[PBEsol ΔSCF on r2SCAN geometries] 2H-MoS2, Re_Mo–Cl_S, 2H polytype, at the measured lattice, charge 0, atom: Mo with 5 S at 2.39 to 2.41 Å and 1 Cl at 2.49 Å, 2.5 Å from the defect (remark: such values missed their lab check, which had only other elements): core-level Mo 3d binding-energy shift (relative to the perfect crystal) = 0.07 eV
[one-shot HSE06 on r2SCAN+rVV10 orbitals and geometries] freestanding (101)-oriented tetragonal HfO2 (P42/nmc) thin film with a thickness of 6 cation layers, indexed on a 3.6 × 3.6 × 5.2 Å cell, with 2 H2O taken up on each face, doped with 2 Gd for Hf and 1 O vacancy per 45 Å² cell, dopants in the second cation layer at the face with the lower vacuum level before doping (remark: not checked against measurements; sensitive to the arrangement of H; the k-mesh can miss a band edge; 4f levels left out): ionisation energy (face with the higher vacuum level before doping) = 7.72 eV, ionisation energy (face with the lower vacuum level before doping) = 6.40 eV, electron affinity (face with the higher vacuum level before doping) = 2.46 eV, electron affinity (face with the lower vacuum level before doping) = 1.14 eV, calculated band gap (counting any surface states) = 5.25 eV
[r2SCAN] amorphous Ga-Zn-O with Ga:Zn = 1:2, O atom (neighbours Ga at 1.80 Å (which has 4 O), Zn at 1.91 Å (4 O), Zn at 1.92 Å (4 O)), undefected host, quenched structure no. 5 (remark: not checked against measurements; a learned potential made the glass): initial-state O 1s binding-energy shift (relative to its element's mean in the defect-free film) = -0.80 eV
[r2SCAN] cubic BAs in F-43m, [100] tensile test at a constant confining pressure of 8 GPa, other stresses relaxed, stress and strain measured from the hydrostatically compressed state: true tensile stress (at 1% tensile strain) = 2.86 GPa, true tensile stress (at 2.5% tensile strain) = 7.18 GPa, true tensile stress (at 5% tensile strain) = 14.4 GPa, true tensile stress (at 7.5% tensile strain) = 21.5 GPa, true tensile stress (at 10% tensile strain) = 28.3 GPa, true tensile stress (at 12.5% tensile strain) = 34.9 GPa